Calculated properties

C4H4O5²⁻(aq), singlet, protonated at alcohol O; ligand, in any protonation state: L-malate by ωB97M-V/SMD//B3LYP-D4 with 12 explicit outer waters → average combined charge of the outer solvating waters in the intrinsic atomic orbital scheme -0.63 e
bare NiAl(110) surface, F atom (bonded to W; F-W 1.88 Å) of intact adsorbed WF6, 1.08 nm⁻² coverage by r2SCAN ΔSCF on r2SCAN+rVV10 geometries (remark: not checked against measurements; partly dissociated, with a bond stretched by over 18%; may be in another magnetic state; at best metastable, as a reacted form is lower) → F 1s core-electron binding energy shift (ΔCEBE) relative to F bound to W in an isolated WF6 molecule once the adsorbate-free substrate's work function is added -5.00 eV, F 1s XPS shift due to initial-state effects, relative to W-bound F in WF6 vapor, after adding the work function of the surface without adsorbate -1.74 eV, final-state term of ΔBE(F 1s) vs. F bonded to W in gas-phase WF6, after adding the work function Φ of the adsorbate-free surface -3.26 eV
amorphous oxide of In and Zn in the atomic ratio 1:3, Zn atom (neighbours O at 1.89, 1.92, 2.05 and 2.32 Å; nearest metal Zn at 2.83 Å; 2.7 Å from the defect) at an O vacancy (charge +2; the missing O was bonded to 1 In and 3 Zn; nearest metals Zn at 1.9 Å, In at 2.6 Å, Zn at 2.7 Å, Zn at 2.7 Å and Zn at 3.1 Å) by r2SCAN ΔSCF (remark: not checked against measurements; a learned potential made the glass; without the cell's charged background, about 0.2 eV higher per unit of positive charge) → Zn 2p core-level shift (CLS) from the mean Zn binding energy in the pristine film 0.01 eV
gaseous GaHMe2, name: hydridodimethylgallium by ωB97X-D3(BJ) → ZPVE 2.122 eV
gaseous Ni(CO)3(PH3) by PBE0-D3(BJ) → dipole moment 2.86 D, E(HOMO) -7.00 eV, calculated H-L gap 5.89 eV, zero-point vibrational correction 135.5 kJ/mol, standard-state entropy at 298 K 424 J/(mol K), calculated harmonic wavenumber of the strongest IR absorption band 2118 1/cm
amorphous phase of InGaZnO4 (270 K/ps quench), In atom (neighbours O at 2.06, 2.07, 2.14, 2.14 and 2.20 Å; nearest metal Zn at 2.94 Å; 4.93 Å from the defect) at an O vacancy (charge +1; the missing O was bonded to 1 In and 3 Zn; nearest metals In at 1.8 Å, Zn at 2.2 Å, Zn at 2.4 Å, Zn at 2.5 Å and Ga at 3.5 Å) by HSE06 on r2SCAN geometries (remark: a learned potential made the glass; it may ionize in a larger cell; this form is never the stable one in HSE06) → local s spin magnetization inside the PAW sphere 0.003 electrons, p spin population ρp inside the atom's PAW sphere 0.001 electrons, d-orbital spin population in the atom's PAW sphere 0.001 electrons
T-phase (P42/nmc) ZrO2 (110) film with 6 layers of metal ions and vacuum on both sides, indexing cell: 3.6 × 3.6 × 5.2 Å, adsorbate: O (as peroxide), coverage per face: 2 O per 26 Å² cell by r2SCAN+rVV10 (remark: not checked against measurements) → cation interlayer relaxation Δd_1,2 vs. bulk (counted from the surface inward, top and bottom averaged) -0.6 %, cation interlayer relaxation Δd_2,3 vs. bulk (counted from the surface inward, top and bottom averaged) 0.0 %, cation interlayer relaxation Δd_3,4 vs. bulk (counted from the surface inward, top and bottom averaged) 0.0 %
three-layer WS2/MoS2/WS2 van der Waals heterostructure with the bottom-to-top stacking sequence AbA CaC AbA, atomic planes listed from the bottom, A/B/C for anions, layers strained to share one in-plane unit cell by HSE06 on r2SCAN+rVV10 geometries (remark: not checked against measurements) → calculated electronic band gap 1.5 eV